Relaxed structures from a DFT study of an O vacancy holding one H in amorphous In-Ge oxide (In:Ge = 5:1)

They can include metastable forms and reference structures, such as a clean host or a free molecule. Learned potentials proposed many of the starting structures, and made any amorphous part.

A periodic cell (Ge10HIn50O94, net moment 1 μB), relaxed in HSE06:
155
Lattice="12.6994 0 0 0 12.6994 0 0 0 12.6994" pbc="T T T"
O 5.208 10.905 0.025
In 9.201 3.056 0.129
In 6.063 3.288 0.179
In 8.935 9.251 0.353
In 12.601 10.476 0.439
O 4.099 4.017 0.471
O 0.327 8.403 0.558
O 12.437 12.627 0.67
O 7.292 12.649 0.818
O 6.918 5.447 0.943
O 9.463 7.105 0.862
In 3.238 1.903 1.013
O 12.292 5.915 1.002
In 3.248 11.14 0.97
O 3.347 9.114 1.057
Ge 6.403 11.224 1.242
In 12.324 3.876 1.358
O 7.601 2.675 1.58
O 1.662 3.269 1.585
O 10.713 9.622 1.747
O 7.476 9.902 1.712
O 10.105 4.115 1.767
In 11.281 7.514 1.96
O 10.044 12.325 2.008
Ge 11.592 0.436 2.103
O 1.324 10.41 2.131
In 3.001 4.714 2.182
In 8.651 5.593 2.199
In 5.435 6.66 2.159
In 1.775 8.308 2.178
O 2.974 0.035 2.271
O 11.655 2.121 2.412
In 8.289 0.713 2.474
O 3.1 6.749 2.524
O 4.677 2.28 2.56
O 5.515 11.4 2.744
O 4.962 4.884 3.242
O 5.301 8.445 3.204
In 6.438 3.246 3.399
O 7.37 6.754 3.409
O 0.101 7.77 3.434
In 10.267 10.828 3.532
O 12.252 12.213 3.472
In 4.8 0.541 3.601
O 10 6.832 3.651
In 10.224 3.224 3.767
In 6.787 9.824 3.772
In 1.779 11.557 3.755
O 8.286 4.149 3.912
O 8.234 11.392 3.863
O 6.815 1.141 3.981
O 12.125 4.321 4.047
O 9.625 1.28 4.107
O 2.321 4.3 4.23
Ge 8.558 7.163 4.64
In 4.065 8.291 4.808
O 2.374 9.483 4.781
Ge 0.832 3.649 4.867
O 3.734 12.082 4.914
O 0.803 1.892 4.962
Ge 12.382 8.345 5.048
O 10.918 9.365 4.987
In 4.132 4.549 5.23
O 8.036 8.752 5.205
In 8.284 0.153 5.423
In 11.912 0.515 5.398
O 6.105 3.636 5.526
O 3.883 2.042 5.646
O 5.409 9.952 5.552
O 10.367 11.889 5.636
O 1.007 12.012 5.66
O 10.159 3.572 5.896
O 4.378 6.602 5.863
O 8.814 6.139 6.057
In 8.125 4.002 6.166
In 11.333 5.191 6.187
In 2.332 0.873 6.267
O 12.049 7.137 6.294
Ge 4.686 11.42 6.373
O 0.621 4.32 6.488
O 5.846 0.07 6.636
In 1.568 10.09 6.65
O 8.041 1.744 6.787
O 8.137 11.108 6.835
In 5.519 2.188 6.912
In 10.128 10.197 6.86
In 6.9 9.381 7.179
O 3.082 11.513 7.233
O 3.927 4.339 7.314
H 12.673 9.832 7.286
O 11.628 1.275 7.37
In 5.223 6.02 7.74
O 6.684 7.5 7.788
O 1.597 1.873 7.921
O 7.022 4.847 7.899
O 5.348 10.699 7.969
O 9.862 8.462 8.143
O 2.722 8.824 8.13
In 9.644 1.606 8.196
In 2.029 4.173 8.204
O 10.641 5.638 8.18
In 8.565 6.613 8.181
In 7.055 12.108 8.45
O 1.285 6.313 8.55
In 11.891 7.253 8.58
Ge 12.689 1.812 8.731
O 9.132 3.501 8.831
O 11.007 10.889 8.754
O 5.87 2.138 8.936
In 3.51 10.587 9.128
Ge 2.478 7.419 9.177
O 7.587 10.013 9.175
O 0.234 3.552 9.308
O 8.726 0.201 9.372
O 3.982 6.483 9.407
O 1.357 11.176 9.494
O 12.684 8.77 9.643
In 7.26 3.656 9.678
Ge 12.457 10.474 9.735
O 11.104 1.919 9.751
In 10.901 4.17 9.843
O 3.009 3.565 10.043
In 9.499 9.911 9.954
O 3.427 12.556 9.968
O 0.506 0.769 10.174
O 8.271 6.374 10.247
O 4.591 9.46 10.428
O 6.281 12.312 10.422
In 4.878 1.212 10.496
O 11.747 6.208 10.555
O 2.163 7.793 10.884
Ge 1.908 12.564 10.863
O 5.934 4.655 11.001
In 6.468 10.17 10.971
In 1.37 3.225 11.31
In 3.837 5.095 11.281
O 11.836 11.119 11.263
In 8.094 0.301 11.45
O 10.166 8.663 11.432
O 7.533 2.471 11.466
In 9.925 6.599 11.544
In 11.627 0.897 11.618
O 9.795 4.514 11.566
O 8.476 10.881 11.646
In 6.752 6.49 11.737
O 2.195 1.326 11.945
In 0.528 6.756 11.927
O 1.835 5.178 11.954
In 3.842 8.419 11.965
O 7.114 8.475 12.044
O 1.903 11.283 12.088
O 12.227 2.898 12.181
O 9.771 1.13 12.423
O 4.936 1.557 12.461
O 4.762 6.705 12.546

A periodic cell (Ge10HIn50O94, charge -1), relaxed in r2SCAN:
155
Lattice="12.6994 0 0 0 12.6994 0 0 0 12.6994" pbc="T T T"
O 5.145 10.838 0.044
In 6.137 3.642 0.139
In 0.179 10.398 0.149
In 9.237 3.225 0.215
In 8.919 9.225 0.451
O 12.204 12.439 0.46
O 4.32 4.706 0.623
O 0.312 8.39 0.709
O 7.09 0.024 0.87
O 9.483 7.035 0.906
In 3.29 1.741 1.002
O 12.485 5.854 1.158
O 3.334 8.968 1.177
O 1.784 3.266 1.301
O 6.9 5.392 1.294
In 3.36 11.03 1.339
Ge 6.327 11.22 1.293
In 12.346 3.83 1.518
In 5.14 6.601 1.53
O 7.651 2.716 1.587
O 7.356 9.873 1.7
O 10.118 4.225 1.826
Ge 11.358 0.265 1.915
O 10.519 9.41 1.958
O 9.798 12.162 1.987
O 11.408 1.975 2.113
In 11.317 7.393 2.071
O 1.321 10.472 2.122
O 2.84 0.146 2.259
In 8.279 0.826 2.384
In 3.097 4.538 2.377
In 8.602 5.804 2.455
In 1.742 8.383 2.479
O 4.618 2.309 2.559
O 3.031 6.655 2.656
O 5.239 11.389 2.667
O 5.404 8.051 3.001
O 12.079 12.175 3.328
In 6.455 3.346 3.361
O 4.941 4.839 3.47
O 0.036 7.825 3.611
In 10.133 10.636 3.554
In 1.495 11.863 3.607
In 4.784 0.578 3.737
O 10.26 6.438 3.734
In 6.795 9.371 3.746
In 10.14 3.175 3.756
O 12.223 3.962 3.818
O 8.007 7.618 3.751
O 6.89 1.204 3.869
O 8.259 4.271 3.996
O 8.089 10.98 3.997
O 9.722 1.118 4.224
O 2.332 4.061 4.302
In 4.024 7.692 4.465
O 2.487 9.052 4.534
O 3.471 11.919 4.695
O 0.788 1.614 4.869
Ge 0.822 3.385 4.858
Ge 9.259 7.376 4.974
O 10.536 8.743 5.133
Ge 12.362 8.235 5.305
In 11.691 0.369 5.356
In 4.176 4.254 5.38
In 8.143 12.562 5.353
O 5.387 9.646 5.531
O 10.395 11.443 5.512
O 3.889 1.88 5.583
O 6.227 3.457 5.612
O 0.828 11.814 5.584
O 5.771 12.516 5.701
O 10.14 3.349 5.872
O 4.405 6.359 5.906
Ge 4.622 11.204 6.043
In 2.293 0.617 6.222
O 9.289 6.041 6.199
In 8.152 4.083 6.334
O 8.229 8.413 6.301
In 11.319 4.936 6.382
O 12.148 6.837 6.36
In 1.542 9.804 6.372
O 0.586 4.01 6.489
In 5.718 1.774 6.677
O 7.934 1.186 6.93
In 9.855 9.934 6.973
O 8.074 11.13 6.97
O 3.056 11.306 7.017
O 11.627 1.121 7.39
In 6.741 9.476 7.446
O 3.947 4.216 7.46
O 7.037 5.236 7.796
In 5.093 6.047 7.821
H 0.435 10.765 7.753
O 5.393 11.046 7.836
O 1.652 1.642 7.895
In 8.42 6.923 8.011
O 2.777 8.78 8.001
In 9.656 1.575 8.193
O 8.784 3.412 8.348
In 2.088 4.121 8.275
O 10.053 8.214 8.342
O 10.973 5.186 8.416
O 6.344 7.7 8.519
O 5.816 1.458 8.646
O 1.269 6.157 8.617
In 11.835 7.055 8.626
O 10.961 10.758 8.612
In 7.153 12.346 8.584
Ge 0.071 1.658 8.723
In 3.601 10.649 8.974
O 0.326 8.629 9.084
Ge 2.236 7.532 9.159
O 7.722 10.145 9.311
Ge 12.657 10.361 9.278
O 3.809 6.553 9.424
O 0.562 3.326 9.459
O 8.943 0.201 9.602
O 11.144 2.061 9.699
O 1.63 10.949 9.767
In 7.771 4.234 9.907
O 3.473 12.603 9.995
O 8.289 6.379 10.074
O 0.422 0.523 10.152
O 3.316 3.363 10.204
In 11.397 4.185 10.207
In 9.701 10.284 10.23
O 4.714 9.526 10.308
In 4.713 1.532 10.362
O 6.31 12.474 10.602
In 6.374 7.186 10.678
O 11.753 6.278 10.774
O 6.005 4.987 10.853
O 2.036 7.933 10.911
O 11.968 10.705 10.942
Ge 1.966 12.401 10.891
In 6.534 10.391 11.055
In 3.887 5.264 11.206
O 9.63 4.506 11.334
O 7.557 2.716 11.479
In 1.582 3.166 11.495
In 9.785 6.671 11.532
O 10.142 8.701 11.518
In 8.049 0.472 11.572
In 11.602 1.058 11.573
O 1.867 5.199 11.703
O 7.196 8.578 11.916
In 3.646 8.836 11.891
O 8.573 11.047 11.87
O 2.078 1.17 12.007
O 12.212 3.09 12.098
In 0.6 6.756 12.101
O 4.763 7.083 12.144
O 2.127 11.183 12.24
O 4.85 2.04 12.347
O 9.776 1.26 12.512

A periodic cell (Ge10HIn50O94, charge -1), relaxed in HSE06:
155
Lattice="12.6994 0 0 0 12.6994 0 0 0 12.6994" pbc="T T T"
O 5.157 10.853 0.044
In 0.203 10.401 0.134
In 9.226 3.226 0.232
In 6.131 3.628 0.16
In 8.897 9.211 0.447
O 12.177 12.429 0.445
O 4.334 4.712 0.632
O 0.309 8.394 0.709
O 7.126 0.01 0.875
O 9.477 7.022 0.908
In 3.285 1.751 1.008
O 3.311 8.985 1.14
O 12.461 5.854 1.154
O 1.798 3.278 1.331
O 6.906 5.388 1.304
In 3.359 11.038 1.299
Ge 6.331 11.226 1.29
In 12.35 3.834 1.525
In 5.159 6.59 1.511
O 7.646 2.709 1.603
O 7.35 9.875 1.701
O 10.105 4.212 1.842
Ge 11.373 0.271 1.913
O 10.47 9.392 1.977
O 9.811 12.184 2.011
O 11.408 1.979 2.068
In 11.308 7.398 2.074
O 1.333 10.476 2.118
O 2.835 0.135 2.226
In 8.283 0.83 2.392
In 3.097 4.552 2.388
In 8.601 5.801 2.467
In 1.742 8.397 2.475
O 4.645 2.262 2.554
O 3.031 6.659 2.64
O 5.237 11.4 2.648
O 5.41 8.026 2.989
O 12.108 12.206 3.32
In 6.452 3.324 3.381
O 4.925 4.792 3.485
In 10.11 10.641 3.545
O 0.032 7.831 3.602
In 1.511 11.871 3.592
In 4.804 0.557 3.735
O 10.245 6.456 3.727
In 6.79 9.36 3.739
In 10.133 3.18 3.769
O 12.224 3.932 3.811
O 8 7.622 3.784
O 6.907 1.19 3.878
O 8.244 4.272 3.996
O 8.083 10.971 4.009
O 9.742 1.13 4.237
O 2.329 4.054 4.311
In 4.019 7.653 4.433
O 2.498 9.016 4.528
O 3.48 11.925 4.687
O 0.787 1.616 4.893
Ge 0.821 3.38 4.86
Ge 9.265 7.384 4.985
O 10.548 8.727 5.158
Ge 12.368 8.215 5.301
In 11.705 0.348 5.362
In 4.173 4.236 5.395
In 8.149 12.553 5.359
O 5.409 9.659 5.52
O 10.412 11.423 5.492
O 3.893 1.872 5.614
O 6.227 3.441 5.627
O 0.848 11.808 5.565
O 5.772 12.513 5.697
O 10.113 3.392 5.872
O 4.419 6.355 5.888
Ge 4.631 11.199 6.036
In 2.296 0.611 6.221
O 9.295 6.059 6.206
In 8.134 4.126 6.328
O 8.24 8.424 6.326
In 11.317 4.935 6.407
O 12.153 6.823 6.361
In 1.548 9.791 6.355
O 0.575 4.012 6.482
In 5.731 1.752 6.677
O 7.932 1.161 6.938
In 9.861 9.932 6.976
O 8.093 11.13 6.977
O 3.066 11.289 6.995
O 11.596 1.128 7.392
O 3.911 4.259 7.457
In 6.752 9.49 7.451
H 0.419 10.715 7.737
O 7.027 5.289 7.757
In 5.085 6.077 7.81
O 5.391 11.04 7.828
O 1.618 1.598 7.889
In 8.411 6.937 8.014
O 2.76 8.787 8.011
In 9.639 1.607 8.198
O 8.726 3.421 8.343
In 2.067 4.152 8.267
O 10.057 8.199 8.343
O 10.998 5.177 8.434
O 6.346 7.721 8.538
O 5.789 1.43 8.64
O 1.267 6.161 8.624
In 11.831 7.052 8.629
O 10.961 10.727 8.629
In 7.161 12.35 8.588
Ge 0.053 1.651 8.722
In 3.586 10.665 8.962
O 0.333 8.606 9.1
Ge 2.226 7.538 9.163
O 7.724 10.163 9.314
Ge 12.66 10.334 9.284
O 0.574 3.316 9.449
O 3.803 6.562 9.415
O 8.924 0.246 9.596
O 11.148 2.082 9.696
O 1.613 10.985 9.738
In 7.79 4.239 9.939
O 3.457 12.617 9.993
O 8.31 6.368 10.077
O 0.398 0.532 10.168
O 3.326 3.381 10.202
In 11.42 4.19 10.22
In 9.7 10.248 10.235
O 4.685 9.575 10.318
In 4.707 1.528 10.361
O 6.325 12.481 10.608
In 6.404 7.174 10.676
O 6.015 5.004 10.837
O 11.763 6.274 10.789
O 2.04 7.924 10.915
O 11.979 10.638 10.945
Ge 1.949 12.425 10.879
In 6.524 10.401 11.044
In 3.902 5.265 11.195
O 9.653 4.494 11.348
O 7.555 2.744 11.508
In 1.603 3.181 11.474
In 9.8 6.648 11.546
O 10.098 8.675 11.52
In 8.066 0.458 11.569
In 11.614 1.105 11.593
O 1.89 5.206 11.723
O 7.171 8.593 11.903
In 3.662 8.801 11.875
O 8.58 11.036 11.857
O 2.079 1.198 11.994
O 12.246 3.111 12.093
In 0.607 6.75 12.114
O 4.782 7.073 12.136
O 2.104 11.22 12.225
O 4.831 2.054 12.338
O 9.774 1.281 12.487

A periodic cell (Ge10HIn50O94, charge +1), relaxed in r2SCAN:
155
Lattice="12.6994 0 0 0 12.6994 0 0 0 12.6994" pbc="T T T"
In 6.078 3.136 0.165
In 9.321 3.131 0.169
In 8.936 9.304 0.322
O 4.149 3.983 0.438
In 0.068 10.481 0.359
O 0.476 8.415 0.524
O 12.317 12.582 0.543
O 12.326 5.897 0.814
O 9.522 7.158 0.839
O 7.154 12.669 0.833
In 3.291 1.803 0.962
O 6.818 5.799 1.084
O 3.438 9.059 1.236
In 3.355 11.126 1.224
Ge 6.317 11.187 1.244
O 1.619 3.224 1.326
In 12.293 3.919 1.405
O 7.67 2.767 1.562
In 11.464 7.642 1.579
O 10.088 4.363 1.742
O 10.726 9.659 1.679
O 7.423 9.888 1.711
Ge 11.403 0.425 1.936
In 5.054 6.742 1.905
O 9.877 12.259 1.984
O 11.319 2.133 2.109
In 3.006 4.56 2.128
O 2.772 0.183 2.202
In 8.544 5.829 2.213
O 1.299 10.435 2.208
O 2.957 6.604 2.271
In 8.258 0.782 2.383
O 4.763 2.26 2.496
In 1.841 8.364 2.494
O 5.212 11.481 2.581
O 4.945 4.92 3.221
O 12.601 7.642 3.337
In 6.477 3.362 3.401
O 5.519 8.14 3.359
O 12.106 12.318 3.362
In 10.256 10.805 3.524
O 8.271 7.455 3.578
In 1.518 11.898 3.629
In 10.043 3.342 3.704
In 4.811 0.615 3.77
O 8.234 4.497 3.805
In 7.09 9.414 3.772
O 6.938 1.228 3.897
O 12.149 4.163 3.875
O 8.168 11.184 3.931
O 2.31 4.215 4.109
O 9.706 1.321 4.186
O 2.328 8.792 4.58
Ge 0.854 3.503 4.737
O 3.419 12.013 4.721
O 0.774 1.747 4.801
O 10.461 6.621 4.921
Ge 11.799 7.837 4.868
In 4.217 8.144 4.944
O 11.002 9.38 4.974
In 4.117 4.475 5.158
Ge 8.738 7.16 5.247
In 11.575 0.705 5.281
In 8.12 0.055 5.397
O 3.801 2.031 5.42
O 6.218 3.615 5.54
O 5.324 9.885 5.563
O 10.257 11.821 5.566
O 0.688 12.098 5.652
O 10.048 3.602 5.813
O 8.241 8.803 5.775
O 5.701 0.066 5.898
O 4.394 6.404 5.947
In 2.298 0.776 6.222
In 11.469 5.035 6.181
H 0.667 11.259 6.165
Ge 4.567 11.435 6.189
O 12.663 7.233 6.269
O 0.682 4.142 6.381
O 8.322 6.101 6.551
In 1.387 9.049 6.574
In 8.149 3.923 6.674
In 9.975 10.151 6.825
In 5.314 2.303 6.872
O 8.02 1.457 6.993
O 8.047 11.253 7.022
O 3.054 11.611 7.137
O 3.934 4.095 7.27
In 6.733 9.566 7.29
O 11.648 1.293 7.359
In 5.272 5.869 7.774
O 1.665 1.782 7.912
O 6.373 7.632 7.908
O 10.155 8.266 7.869
O 5.385 11.041 7.918
O 2.98 8.606 8
O 11.012 5.4 8.13
In 2.092 4.063 8.217
O 6.674 4.394 8.162
In 9.7 1.447 8.279
In 6.986 12.542 8.431
In 11.947 7.15 8.528
In 8.362 7.415 8.481
O 1.42 6.165 8.563
O 11.127 10.879 8.575
O 5.686 1.517 8.665
Ge 0.066 1.718 8.73
O 9.2 3.467 8.65
O 0.319 8.812 8.907
In 3.514 10.605 8.958
Ge 2.608 7.313 9.168
O 7.886 9.552 9.199
O 0.419 3.43 9.387
O 4.041 6.288 9.452
Ge 12.552 10.368 9.541
O 8.924 12.659 9.529
O 1.455 11.076 9.566
O 11.14 1.963 9.741
In 11.086 4.153 9.834
In 7.706 4.079 9.979
O 3.429 12.477 10.031
O 3.243 3.284 10.124
In 9.643 10.453 10.098
O 0.437 0.595 10.157
O 8.164 6.311 10.215
In 4.526 1.478 10.347
O 4.611 9.44 10.273
O 6.348 12.264 10.423
O 11.779 6.271 10.55
O 2.171 7.89 10.798
In 6.501 10.189 10.848
Ge 1.905 12.424 10.892
O 11.843 10.775 11.113
O 6.058 4.675 11.204
In 3.945 5.056 11.26
O 10.071 8.686 11.284
In 1.435 3.173 11.428
O 9.628 4.515 11.353
In 7.99 0.357 11.526
O 7.626 2.505 11.456
In 9.917 6.639 11.473
In 11.613 1.048 11.603
O 1.919 5.152 11.704
In 6.663 6.623 11.805
O 8.489 10.97 11.762
O 2.112 1.233 11.942
In 0.677 6.746 11.873
O 7.135 8.557 12.02
In 3.772 8.699 11.967
O 12.121 3.071 12.094
O 1.981 11.188 12.197
O 4.931 1.483 12.337
O 4.634 6.846 12.422
O 9.762 1.151 12.489
O 5.194 10.758 12.665

A periodic cell (Ge10HIn50O94, charge +1), relaxed in HSE06:
155
Lattice="12.6994 0 0 0 12.6994 0 0 0 12.6994" pbc="T T T"
In 6.076 3.145 0.119
In 9.302 3.141 0.149
In 8.925 9.3 0.319
In 0.097 10.51 0.356
O 4.168 3.997 0.456
O 0.431 8.435 0.509
O 12.29 12.596 0.552
O 12.362 5.91 0.846
O 9.538 7.137 0.833
O 7.163 12.655 0.81
In 3.299 1.811 0.983
O 6.853 5.797 1.068
O 3.374 9.095 1.19
In 3.352 11.143 1.195
Ge 6.307 11.193 1.236
O 1.636 3.232 1.346
In 12.302 3.924 1.392
O 7.644 2.767 1.517
In 11.461 7.655 1.579
O 10.09 4.341 1.724
O 10.651 9.634 1.721
O 7.41 9.898 1.696
In 5.09 6.696 1.902
Ge 11.419 0.441 1.965
O 9.887 12.298 2.028
O 2.707 0.173 2.124
O 11.339 2.145 2.106
In 2.99 4.583 2.127
In 8.564 5.802 2.205
O 1.271 10.435 2.221
In 8.262 0.801 2.326
O 2.988 6.619 2.27
In 1.835 8.37 2.476
O 5.193 11.525 2.544
O 4.756 2.217 2.559
O 4.954 4.899 3.2
O 12.58 7.661 3.342
O 5.52 8.158 3.29
In 6.482 3.338 3.397
O 12.128 12.327 3.368
In 10.26 10.8 3.534
O 8.211 7.391 3.579
In 1.53 11.925 3.61
In 10.075 3.335 3.714
In 7.127 9.366 3.74
In 4.887 0.601 3.838
O 8.244 4.446 3.762
O 7.027 1.242 3.879
O 12.172 4.154 3.87
O 8.188 11.131 3.944
O 2.339 4.194 4.122
O 9.792 1.335 4.244
O 2.357 8.743 4.533
Ge 0.867 3.505 4.741
O 3.394 12.049 4.702
O 0.803 1.759 4.824
O 10.41 6.616 4.876
Ge 11.762 7.812 4.868
In 4.231 8.114 4.871
O 10.967 9.348 4.979
In 4.143 4.491 5.139
Ge 8.711 7.141 5.243
In 11.6 0.693 5.303
In 8.137 0.018 5.388
O 6.233 3.633 5.535
O 3.893 2.02 5.57
O 5.278 9.813 5.586
O 10.285 11.795 5.563
O 8.2 8.773 5.745
O 0.71 12.13 5.655
O 5.771 12.603 5.737
O 10.042 3.675 5.805
O 4.492 6.41 5.897
In 2.342 0.782 6.241
In 11.483 5.067 6.192
O 12.577 7.11 6.247
H 0.654 11.302 6.165
Ge 4.581 11.393 6.157
O 0.681 4.145 6.378
In 1.396 9.11 6.495
O 8.291 6.107 6.561
In 8.151 3.963 6.653
In 9.995 10.143 6.828
O 8.019 1.379 7.015
O 8.08 11.216 7.028
In 5.304 2.557 7.056
O 3.086 11.593 7.11
O 3.877 4.208 7.263
In 6.74 9.567 7.269
O 11.629 1.29 7.381
In 5.26 5.935 7.778
O 10.153 8.242 7.826
O 1.642 1.785 7.909
O 6.394 7.65 7.941
O 5.404 11.046 7.891
O 6.58 4.337 8.135
O 11.035 5.394 8.149
O 2.926 8.629 8.055
In 2.046 4.093 8.203
In 9.687 1.465 8.291
In 6.993 12.542 8.41
In 11.953 7.159 8.51
In 8.373 7.457 8.511
O 9.145 3.479 8.613
O 1.414 6.177 8.589
O 11.137 10.794 8.605
O 5.63 1.472 8.677
Ge 0.053 1.725 8.733
In 3.513 10.611 8.943
Ge 2.589 7.33 9.201
O 7.904 9.55 9.199
O 0.248 8.688 9.312
O 0.419 3.427 9.39
O 4.034 6.307 9.451
O 8.937 12.665 9.53
Ge 12.544 10.33 9.614
O 1.426 11.077 9.555
O 11.127 2.001 9.746
In 11.095 4.172 9.845
In 7.685 4.083 9.956
O 3.4 12.479 10.003
O 3.251 3.311 10.111
In 9.642 10.458 10.112
O 0.413 0.611 10.163
O 8.165 6.304 10.204
O 4.613 9.474 10.276
In 4.466 1.483 10.357
O 6.378 12.24 10.399
O 11.765 6.229 10.578
In 6.514 10.186 10.833
O 2.24 7.826 10.868
Ge 1.883 12.436 10.87
O 6.053 4.691 11.186
O 11.824 10.828 11.151
O 9.616 4.51 11.337
In 3.935 5.077 11.266
O 10.039 8.679 11.285
O 7.613 2.509 11.419
In 1.445 3.179 11.413
In 7.99 0.353 11.502
In 9.92 6.636 11.473
In 11.6 1.065 11.615
O 1.916 5.146 11.723
In 6.68 6.619 11.806
O 8.492 10.968 11.762
O 2.151 1.259 11.897
In 0.666 6.752 11.866
O 7.131 8.553 12.005
In 3.829 8.692 11.969
O 12.149 3.064 12.099
O 1.96 11.229 12.184
O 4.917 1.505 12.331
O 4.668 6.843 12.438
O 9.743 1.171 12.476
O 5.193 10.752 12.662

A periodic cell (Ge10HIn50O94, charge +1), relaxed in r2SCAN:
155
Lattice="12.6994 0 0 0 12.6994 0 0 0 12.6994" pbc="T T T"
In 6.078 3.136 0.202
In 9.325 3.119 0.174
In 8.924 9.295 0.333
In 0.038 10.503 0.358
O 4.129 3.985 0.471
O 0.432 8.431 0.508
O 12.307 12.605 0.563
O 9.529 7.149 0.83
O 7.121 12.678 0.831
O 12.363 5.889 0.858
In 3.295 1.855 0.957
O 6.82 5.76 1.095
O 3.409 9.08 1.214
In 3.344 11.141 1.188
Ge 6.307 11.181 1.227
O 1.596 3.213 1.371
In 12.271 3.896 1.401
O 7.68 2.751 1.581
In 11.464 7.623 1.609
O 10.083 4.366 1.74
O 10.7 9.633 1.703
O 7.402 9.881 1.707
Ge 11.314 0.412 1.917
In 5.068 6.711 1.94
O 9.809 12.216 1.954
O 11.241 2.123 2.079
In 2.928 4.624 2.116
O 1.291 10.498 2.141
O 2.818 0.211 2.194
In 8.553 5.822 2.219
In 8.222 0.77 2.401
O 2.954 6.657 2.354
O 4.82 2.248 2.459
In 1.82 8.426 2.47
O 5.206 11.455 2.57
O 4.917 4.907 3.224
O 12.033 12.288 3.321
In 6.471 3.358 3.419
O 12.643 7.658 3.352
O 5.427 8.161 3.36
In 10.229 10.769 3.523
In 1.477 11.99 3.544
O 8.126 7.437 3.575
In 4.8 0.605 3.728
In 10.032 3.302 3.707
O 8.23 4.479 3.807
In 7.009 9.42 3.766
O 6.903 1.196 3.933
O 12.128 4.14 3.858
O 8.143 11.15 3.948
O 2.282 4.223 4.107
O 9.688 1.274 4.171
O 2.33 9.057 4.506
O 0.759 1.722 4.734
Ge 0.832 3.481 4.721
O 10.416 6.642 4.747
O 3.491 12.002 4.732
Ge 11.823 7.794 4.89
In 4.108 8.165 4.937
O 11.084 9.373 5.003
In 4.085 4.487 5.148
Ge 8.732 7.154 5.199
In 11.651 0.567 5.29
In 8.148 0.04 5.4
O 3.758 2.003 5.388
O 0.774 11.963 5.54
O 6.194 3.617 5.554
O 5.348 9.86 5.553
O 10.241 11.776 5.563
O 10.038 3.588 5.81
O 8.304 8.792 5.792
O 5.701 0.074 6.024
O 4.305 6.433 5.956
In 2.245 0.714 6.149
In 11.447 5.031 6.163
In 1.339 9.937 6.242
Ge 4.58 11.403 6.176
O 12.525 6.99 6.267
O 0.657 4.063 6.383
O 8.383 6.09 6.527
In 8.149 3.901 6.684
In 5.279 2.243 6.822
In 9.972 10.094 6.805
O 8.033 1.449 6.982
O 8.044 11.238 7.034
O 2.987 11.357 7.064
O 3.934 4.083 7.249
O 11.654 1.223 7.346
In 6.744 9.553 7.288
In 5.28 5.848 7.731
O 6.387 7.606 7.847
O 1.671 1.714 7.877
O 10.2 8.262 7.938
O 5.351 11.005 7.925
O 10.985 5.364 8.138
In 2.084 4.014 8.172
O 6.718 4.447 8.17
O 2.634 8.695 8.22
In 9.698 1.412 8.272
In 12.007 7.098 8.449
In 8.38 7.355 8.432
In 6.951 12.548 8.4
O 1.415 6.117 8.618
O 11.069 10.91 8.572
O 5.706 1.567 8.658
Ge 0.066 1.691 8.698
O 9.186 3.425 8.666
H 1.127 8.916 8.838
In 3.513 10.563 8.986
Ge 2.637 7.235 9.211
O 0.191 8.849 9.21
O 7.853 9.507 9.198
O 0.416 3.399 9.348
O 4.089 6.265 9.446
O 1.406 11.104 9.531
O 8.89 12.642 9.53
Ge 12.458 10.558 9.592
O 11.143 1.932 9.718
In 11.068 4.128 9.83
In 7.706 4.072 9.992
O 3.417 12.476 9.977
O 3.233 3.273 10.102
In 9.56 10.443 10.084
O 0.451 0.611 10.156
O 8.166 6.316 10.212
In 4.547 1.467 10.333
O 4.619 9.389 10.28
O 6.315 12.265 10.4
O 11.784 6.276 10.531
In 6.485 10.178 10.85
O 2.194 7.794 10.852
Ge 1.917 12.454 10.883
O 11.752 10.951 11.149
O 6.05 4.66 11.217
In 3.938 5.021 11.273
O 10.087 8.727 11.301
In 1.411 3.155 11.381
O 9.628 4.517 11.358
In 9.922 6.664 11.442
In 7.957 0.357 11.521
O 7.618 2.506 11.475
In 11.589 1.007 11.586
O 1.913 5.114 11.744
In 6.665 6.601 11.819
O 8.425 10.959 11.766
O 2.134 1.243 11.935
In 0.658 6.719 11.885
O 7.124 8.537 12.03
In 3.788 8.654 11.981
O 12.112 3.047 12.077
O 1.96 11.199 12.158
O 4.925 1.504 12.323
O 9.745 1.133 12.472
O 4.633 6.806 12.459
O 5.18 10.761 12.646
